Formula	Case	Functional	Remark	Portion of the band attributable to the stated motion [%]
a-SiO2 surface at a coverage of 4.1 OH/nm²	band of the bend of OH bonded to Si (mixed with the Si-O stretch of OH bonded to Si; the lower in wavenumber of 2 such; one mode per cell) at the reacting site after the step O-H* + SiMe3(NMe2) → O-SiMe2(NMe2)* + CH4, lateral cell size 1.5 nm²	r²SCAN+rVV10	one small patch, and a learned potential made the glass; noisy force constants; the product may have lower forms	51